{"compound": "Ti4AgC3", "space_group": "P63/mmc", "method": "DFT (r2SCAN)", "remark": "the magnetic order is undecided", "net spin moment [μB per atom]": 0.03}
{"compound": "PrPt4B", "space_group": "#191", "method": "DFT (r2SCAN)", "enthalpy of formation [eV atom⁻¹]": -0.85}
{"compound": "perovskite gadolinium nickelate(100) slab", "space_group": "#62", "system": "slab: large", "method": "RPBE", "E_ads(O) from RPBE [eV]": 2.646}
{"compound": "Rh3TlPbSe2", "space_group": "#166", "method": "r²SCAN+rVV10", "net spin moment [μB per atom]": 0.00}
{"compound": "Y3BiO6", "space_group": "R-3", "method": "DFT (r2SCAN)", "crystal elongation from the Wulff construction": 1.02, "flatness of the equilibrium crystal habit": 1, "weighted surface energy of the Wulff shape [J/m2]": 0.94, "energy of formation for a particle 5 nanometres in size [eV atom⁻¹]": -3.029, "Wulff crystal sphericity": 0.94}
{"compound": "ZnGeTeO6", "space_group": "P321", "system": "(0001) surface", "method": "DFT (r2SCAN)", "E_surf [J/m2]": 0.88}
{"compound": "Sc2SnO2", "space_group": "I4/mmm", "system": "(101) surface", "method": "DFT (r2SCAN)", "E_vac − E_F [eV]": 3.43}
{"compound": "antifluorite distrontium silicide", "method": "hybrid DFT (HSE06)", "calculated energy band gap [eV]": 0.75}
{"compound": "CaSc2S4", "space_group": "#62", "method": "DFT (r2SCAN)", "enthalpy of formation [eV atom⁻¹]": -2.28}
{"compound": "Mg12Zn11GeSe24", "space_group": "#6", "method": "HSEsol", "net spin moment [μB per atom]": 0.00}
{"compound": "tetradymite-type Bi2Te2Se", "space_group": "#166", "method": "rev-vdW-DF2", "calculated E_g (freestanding monolayer) [eV]": 0.86}
{"compound": "Ga3AsTeSe2(001) slab", "space_group": "#8", "method": "r²SCAN+rVV10", "remark": "may be polar", "E_surf [J/m2]": 0.62}